First-principles data

crystal; space group; case; functional; calculated band gap [eV]
hexagonal iron iridium arsenide FeIrAs; P-62m; at the lattice parameters of FeCoAs; LDA; 0.00